{"formula": "Na2AgAs", "sg": "Cmcm", "xc": "r2SCAN+rVV10", "net magnetic moment μ [Bohr magnetons per atom]": 0.00}
{"formula": "PdAsH", "sg": "Imma", "xc": "r2SCAN meta-GGA", "ΔH_f [eV atom⁻¹]": -0.08}
{"formula": "Ge(NH2)2", "sg": "P21", "xc": "r2SCAN+rVV10", "theoretical electronic band gap [eV]": 3.02}
{"formula": "Al2O3", "sg": "P-3m1", "xc": "r2SCAN+rVV10", "mass density [g/cm³]": 3.59, "energy relative to the most stable decomposition products [meV/atom]": 236, "E_coh [eV atom⁻¹]": 6.34, "experiment": "Al2O3 (corundum, R-3c): density = 4 g/cm³ (ruby); Al2O3 (hexagonal, R-3c): cohesive energy = 6.342 eV per atom (0 K)"}
{"formula": "Ta3B2", "sg": "P4/mbm", "xc": "r2SCAN meta-GGA", "ΔH_f [eV atom⁻¹]": -0.74}
{"formula": "RbMgSb", "sg": "P4/nmm", "xc": "r2SCAN+rVV10", "theoretical smallest direct band-gap energy E_g,dir [eV]": 1.54}
{"formula": "KBeB2N3", "sg": "Cmcm", "case": "temperature: 300, bands: hse06, carriers: holes, doping: 19", "xc": "strained cells' levels (r2SCAN, without spin-orbit coupling)", "hole deformation potential Ξ_h [eV]": 2.4}
{"formula": "La2N", "sg": "I41/amd", "xc": "anisotropic Eliashberg theory in PBEsol", "critical temperature within the anisotropic Migdal–Eliashberg formalism [K]": 5.1}
{"formula": "Ca3SiBr3", "sg": "Pm-3m", "xc": "DFT (PBEsol)", "theoretical electronic band gap [eV]": 0.00}
{"formula": "CaThV2O8", "sg": "I-4m2", "xc": "r2SCAN meta-GGA", "net magnetic moment μ [Bohr magnetons per atom]": 0.00}
{"formula": "LiMnSe2", "sg": "P4/mmm", "xc": "r2SCAN meta-GGA", "square root of the Fermi-surface average of v_F² [10⁵ m/s]": 5.68, "squared plasma energy (ħω_p)² of the majority spin channel less that of the minority channel [eV²]": 16.0}
{"formula": "PbWO3(TeO3)", "sg": "Cm", "xc": "r2SCAN, of the electrons alone, at long wavelengths", "optical index n": 2.210, "birefringence magnitude": 0.087}